Simulation summary

| crystal | case | functional | remark | result |
|---|---|---|---|---|
| octahedral-to-trigonal-bipyramidal coordination change from singlet [ZnI(H2O)5]⁺ to singlet [ZnI(H2O)4]⁺ in water | equation balanced using liquid H2O | PBE0-D3(BJ)/SMD//B3LYP-D4 with no outer waters | not checked against measurements | ΔG° at 25 °C -4.7 kJ mol⁻¹ |
| reaction intermediate for Si–C bond cleavage by OH⁻ in the SiCN cluster model Si(NH2)3-CH2SiH3 in aqueous solution | 3 further explicit waters, etchant at 1 mol/L, associative path; at this point: adduct | ωB97M-V/SMD//B3LYP-D4 | - | Wiberg bond index (WBI) for the Si-C bond to the departing group 0.70; q_IAO(central Si) 1.65 e; charge of the departing C atom in the intrinsic atomic orbital basis -1.09 e; Wiberg bond index (WBI) for the new Si-O bond 0.51 |